Computed values

DD-PBE0 gives interstitial O in amorphous In-Ga oxide (In:Ga = 1:1) (at a site where it rests at charge 0 as a peroxide ion, with O bonded to Ga at 1.91 Å, In at 2.38 Å, and O bonded to In at 2.12 Å, In at 2.13 Å) (remark: a learned potential made the glass; not checked against measurements, and a related check on crystals missed; one site in one model) a charge-state transition level (0/−2) under the CBM of 1.10 eV and a charge-state transition level (0/−2) referenced to the VBM of 2.39 eV.
HISS predicts that substitutional F on the O site in amorphous In-Ga-O (In:Ga = 1:5) (site: O, original bonds: O–Ga 1.85 Å, O–Ga 1.85 Å, O–Ga 1.89 Å) (remark: a learned potential made the glass; not checked against measurements; one site in one model; one of its charges may have a lower form; the ion has left its site, so it's more like an interstitial near a neutral vacancy; includes a lasting rearrangement of the glass) has a charge-state transition level (+1/−1) under the CBM of -0.18 eV.
DD-PBE0 gives interstitial H in amorphous In2O3 (in cells of 150 atoms) (structure 5, 150 atoms per cell) (remark: a learned potential made the glass; not checked against measurements) an Ec − E(+1/-1) between the ground-state sites of the two charge states (q = -1: hydride only) of -1.31 eV and an EC − ε(+1/-1) with each charge state at its lowest-energy site of -1.12 eV.
DD-PBE0 gives interstitial hydrogen in amorphous indium tin zinc oxide (In:Sn:Zn = 3:1:2) (structure 2, 145 atoms per cell) (remark: a learned potential made the glass; not checked against measurements) an Ec − E(+1/-1) between the ground-state sites of the two charge states (q = -1: hydride only) of -0.85 eV and an EC − ε(+1/-1) with each charge state at its lowest-energy site of -0.44 eV.
DD-PBE0 gives O interstitial in amorphous In-Zn-O (In:Zn = 5:1) (where the defect of charge 0 is a peroxide species, each O coordinated to Zn and In, the first at 1.95 and 2.36 Å, the second at 2.12 and 2.15 Å, respectively) (remark: a learned potential made the glass; not checked against measurements, and a related check on crystals missed; one site in one model; includes a lasting rearrangement of the glass) a charge-state transition level (0/−2) under the CBM of 0.72 eV.